Calculated properties

Al2Au3Cu4 (space group P-1, no. 2), (122) facet | DFT-r2SCAN | surface formation energy: 1.20 J/m2
Bi2GaTe (space group P4/mmm, no. 123), (100) facet | r2SCAN+rVV10 | surface formation energy: 0.29 J/m2
SnTiO4 (space group Cmmm, no. 65), (100) facet | DFT-r2SCAN | surface formation energy: 1.32 J/m2
CeU3O8 (space group Cmmm), (110) surface | DFT-r2SCAN | surface formation energy: 0.85 J/m2
Ta3HfSi2 (space group Fmm2, no. 42), (131) facet | DFT-r2SCAN | surface formation energy: 2.56 J/m2
SnCu2Te3 (space group Imm2, no. 44), (112) facet | r2SCAN+rVV10 | surface formation energy: 0.49 J/m2
Sn3Ba7O2 (space group Cmmm, no. 65), (010) facet | DFT-r2SCAN | surface formation energy: 0.28 J/m2
IrPdB (space group Fdd2), (101) surface | DFT-r2SCAN | surface formation energy: 1.92 J/m2
melilite-type Be2LiNa2F7, (101) facet | DFT-r2SCAN | surface formation energy: 0.41 J/m2
AlGaN2 (space group Pna2_1, no. 33), (100) facet | DFT-r2SCAN | surface formation energy: 2.14 J/m2
BeDyCsTe3 (space group Cmcm, no. 63), (011) facet | r2SCAN+rVV10 | surface formation energy: 0.39 J/m2
cubic BiRb3, (100) facet | r2SCAN+rVV10 | surface formation energy: 0.35 J/m2
LaBa2KF8 (space group I4/mmm, no. 139), (213) facet | DFT-r2SCAN | surface formation energy: 0.48 J/m2
Ni13Tb3B2 (space group P6/mmm, no. 191), (0001) facet | r2SCAN+rVV10 | surface formation energy: 2.33 J/m2
In3CuSe5 (space group P1, no. 1), (110) facet | r2SCAN+rVV10 | surface formation energy: 0.57 J/m2
RhBaP (space group P2_13, no. 198), (201) facet | DFT-r2SCAN | surface formation energy: 0.90 J/m2
Ga2Mn3Lu3Si (space group P-62m, no. 189), (11-21) facet | DFT-r2SCAN | surface formation energy: 1.47 J/m2
In3AsS6 (space group P-1, no. 2), (010) facet | r2SCAN+rVV10 | surface formation energy: 0.35 J/m2
LiSrIn4 (space group Immm), (011) surface | DFT-r2SCAN | surface formation energy: 0.68 J/m2
Mg2Si5N8 (space group Cc, no. 9), (110) facet | DFT-r2SCAN | surface formation energy: 2.11 J/m2
Li2CaSiS4 (space group I-42m), (100) surface | DFT-r2SCAN | surface formation energy: 0.42 J/m2
Sn2Ni2VY (space group R3m, no. 160), (01-12) facet, nonmagnetic calculation | DFT-r2SCAN (remark: may be polar) | surface formation energy: 1.58 J/m2
Ga8CoLu2 (space group P4/mmm, no. 123), (113) facet, nonmagnetic calculation | DFT-r2SCAN | surface formation energy: 1.16 J/m2
Tl2Se (space group P-3m1, no. 164), (10-13) facet | r2SCAN+rVV10 (remark: perhaps lowered by a distortion) | surface formation energy: 0.27 J/m2
SnS2O6F2 (space group P2_1/c, no. 14), (100) facet | DFT-r2SCAN | surface formation energy: 0.11 J/m2
Ca3Al2O6 (space group R-3), (11-20) surface | DFT-r2SCAN | surface formation energy: 1.31 J/m2
Ga3NiHf2 (space group Cm, no. 8), (11-2) facet, nonmagnetic calculation | DFT-r2SCAN | surface formation energy: 1.65 J/m2
Au2BaGeSe4 (space group I222, no. 23), (010) facet | DFT-r2SCAN | surface formation energy: 0.16 J/m2
YSi2 (space group Cmmm, no. 65), (061) facet | DFT-r2SCAN | surface formation energy: 0.81 J/m2
IrAsS (space group Pca2_1, no. 29), (010) facet | DFT-r2SCAN | surface formation energy: 1.12 J/m2
CrAs (space group P63/mmc), (11-24) surface | DFT-r2SCAN | surface formation energy: 1.30 J/m2
Ge3TeSe2 (space group P3m1), (10-13) surface | r2SCAN+rVV10 | surface formation energy: 0.36 J/m2